At the DFT (PBEsol) level, AuAgSrGe2 (I-4m2, no. 119) shows a calculated E_g of 0.00 eV.